First-principles data

HCl/α-Al2O3(0001) adsorption system, fluorinated surface with 15.3 bridging fluorine atoms/nm², non-dissociative adsorption, θ = 0.73 nm⁻²; RPBE-D3//r²SCAN+rVV10 (remark: not checked against measurements); adsorption energy (negative if bound): -0.17 eV
B2H6 adsorbed on amorphous SiO2 with 4.1 OH per nm², coverage 0.69 per nm², intact; rev-vdW-DF2//r²SCAN+rVV10 (remark: the same calculation in r2SCAN+rVV10 missed its lab check; one small patch, and a learned potential made the glass; the surface is metastable, as it has a lower form); adsorption energy (negative if bound): -0.39 eV
adsorbed BCl3 on Mo(321); rev-vdW-DF2 (remark: this method missed its lab check; some starts fell apart, so it may be short-lived); adsorption energy E_ads (negative = bound): -2.36 eV; ΔEf (vs. HCl(g), BH3(g), H2(g)): -4.77 eV
SiMe3(OMe) adsorbed on Si(100)-(2×1), with one H on each dimer atom, non-dissociative adsorption, θ = 0.85 nm⁻²; HSE06-D3//r²SCAN+rVV10 (remark: not checked against measurements); adsorption energy (negative if bound): -0.45 eV
EtSH adsorbed on fluorinated monoclinic HfO2(-111), with 18.3 F per nm², non-dissociative adsorption, θ = 0.76 nm⁻²; r²SCAN+rVV10 (remark: not checked against measurements; the surface is metastable, as it has a lower form; a bond of the surface opens); adsorption energy (negative if bound): -0.95 eV
acetylacetone (enol) adsorbed on β-Si3N4(0001) with 6.0 F and 6.0 NH per nm², non-dissociative adsorption, θ = 0.67 nm⁻²; HSE06-D3//r²SCAN+rVV10 (remark: not checked against measurements); adsorption energy (negative if bound): -0.58 eV
SeEt2 adsorbed on bare Cu(111), non-dissociative adsorption, θ = 1.14 nm⁻²; r²SCAN+rVV10 (remark: this method missed its lab check); adsorption energy (negative if bound): -1.28 eV
C2H2 on unpassivated, bare Ru(0001), non-dissociative adsorption, θ = 0.99 nm⁻²; vdW-DF2 (remark: the same calculation in r2SCAN+rVV10 missed its lab check); adsorption energy (negative if bound): -1.81 eV